We ran r²SCAN on Cu_{Ga} in tetragonal Co3GaAl2 (space group P4/mmm) (1 out of 4) and found that its average DOS within approximately ±0.4 eV of the Fermi level is 0.392 states/eV per atom.
We ran LDA on the (010) surface of MnSnSb2O8 (space group Cmmm) (6.8 Å film) (remark: not the ground state) and found that its net magnetic moment μ is 0.40 Bohr magnetons per atom.
When a hexagonal Pt3Al2(0001) slab (space group P6_3/mmc) (film thickness 19.4 Å) is calculated with HSE06, the calculated band gap Eg is 0.00 eV.
When a 2D sheet of rhombohedral YInSe3 (space group R3m) (2-layer stack) is calculated with LDA (remark: doubtful), the WF is 3.97 eV.